- HfMo₂VC₄ (P4/mmm): HISS computed E_g 0.00 eV
- Mo₂NbRu₂Cu (P4mm): PBEsol computed E_g 0.00 eV
- Zr₃IrRh₂Zn₃ (P6̄2m): HSE06 computed E_g 0.00 eV
- Li₂CdGeS₃Se (Cm): LC-ωPBE computed E_g 7.96 eV
- Au₃In₂Sn (R32): HSEsol+SOC computed E_g 0.00 eV
- YCo₂Ge₂ (I4/mmm), +3% biaxial strain parallel to (001): PBEsol computed E_g 0.00 eV
- MoGeO₂ (C2/m), in the MoSnO₂ lattice: HSE12s computed E_g 0.00 eV
- Ta₂VCo₂Cu (C2/m): HSEsol computed E_g 0.00 eV
- BeCN2 (I-42d), at 6 GPa: GW (G0W0@PBEsol) computed E_g 6.49 eV
- Na₂AuPO₄ (I4̄2m): r2SCAN0+SOC computed E_g 2.80 eV
- GaBr (C2/m): rVV10 (remark: doubtful: the gap is so narrow that the bands may be crossed or inverted) computed E_g 0.14 eV
- ordered AgIn₀.₅Ga₀.₅S₂ (I4̄): SCAN0 computed E_g 2.71 eV